Calculated properties

Formula & Space group & Case & Theory & Remark & Result \\
\hline
amorphous SiO2 with 4.1 OH per nm² & - & etch step (*O)3SiCl + Cl2(g) → (*O)2SiCl2 + *OCl (Cl2 breaking the Si-O back bond), at the Si that starts bonded to O at 1.61, O at 1.63, O at 1.64 and Cl at 2.01 Å, whose 1.64 Å bond breaks, 1.45 nm² cell & RPBE//r2SCAN+rVV10 & r2SCAN+rVV10 missed its lab check on barriers; a lower path may exist; one patch of a glass that a learned potential made; one site of one small amorphous model; the surface is metastable, as it has a lower form & reaction barrier measured from the adsorbed initial state 2.73 eV; E(TS) − E(separated reactants) 2.79 eV; energy barrier for the reverse reaction 2.29 eV; overall activation barrier ΔE‡ (largest uphill difference between any state and a subsequent one) 2.79 eV \\
GaInZnO4 & R3m & point defect Cr_{Ga} & hybrid DFT (HSE06) & less sure for a partly filled d or f shell; a charge may not be stable; the host's gap may be too narrow; this method missed its lab check & (+2/+1) defect level above the top of the valence band 0.17 eV; (+2/+1) defect level below the bottom of the conduction band 2.86 eV \\
polar orthorhombic (Pca21) HfO2 & - & clamped to the polar phase's (001) plane at -1% biaxial strain, in its own lowest orientation & HSE06 on r2SCAN+rVV10 geometries & not checked against measurements & theoretical bandgap energy 6.16 eV \\